Compound  Space group  System  Method  Remark  Result
Bi4Nb2O11  P-1  (001) surface, ending in half a plane of O over O  r²SCAN  -  outer atoms move out from slab middle (O) 0.07 Å
Cd3BeTe4  I-42m  (001) slab, top layer a half-occupied layer of Cd, then 2 Te, from the bulk band edges  r²SCAN+rVV10  -  electron affinity 3.5 eV
Rh3ZnIn3  R-3m  (01-12) slab, top layer a half-occupied layer of Rh2In2, then RhZnIn  r²SCAN  -  outer atoms move out from slab middle (Rh) -0.34 Å; outer atoms move out from slab middle (In) 0.18 Å
La2ZnTiO6  P2_1/c  vanadium dopant on a Zn site  r²SCAN with HSE06 band edges  further charges may be stable  unpaired electrons (charge +3) 0.00; unpaired electrons (charge +2) 1; unpaired electrons (charge +1) 2; unpaired electrons (charge 0) 3
In6SbO12  R-3  (21-34) surface, ending in InO3 (out of In4SbO6) over InO (out of InO3), 2 O (out of InO3), In3SbO3 (out of In4SbO6) and InO3  r²SCAN  -  tensile surface stress averaged over directions 0.3 N/m
palmierite-type Ba3V2O8  -  O self-interstitial (O_i)  r²SCAN with HSE06 band edges  -  transition level above valence band (-1/-2) 3.30 eV; transition level below conduction band (-1/-2) 2.08 eV
PbIBr  Pnma  O on Br's site  r²SCAN+rVV10 with HSE06 band edges  -  transition level above valence band (+1/-1) 0.66 eV; transition level below conduction band (+1/-1) 2.60 eV
SrCa2P2  P-3m1  -  r²SCAN+rVV10 with HSE06 band edges  -  p type limit above valence band 0.50 eV; n type limit below conduction band -0.51 eV
LiRhF6  R-3  (10-14) surface, ending in F over F  r²SCAN  -  surface energy 0.2 J/m²
Al2Sn(BO3)2F2  I41/amd  Sb on Sn's site  r²SCAN with HSE06 band edges  further charges may be stable  transition level above valence band (-2/-3) 4.90 eV; transition level below conduction band (-2/-3) 0.43 eV
monoclinic ZrO2  -  Si dopant on a Zr site (Si_Zr)  PBE0  some electrons of Si_Zr(-2) may be the host's own  transition level above valence band (-1/-2) 5.23 eV
Mg2Cd2Te3Se  C2  F dopant on a Te site (F_Te), Wyckoff position 2a at (0, 0.26, 0), chemical potentials most favourable to the defect  r²SCAN+rVV10 with HSE06 band edges  -  formation energy with Fermi level in mid gap 1.36 eV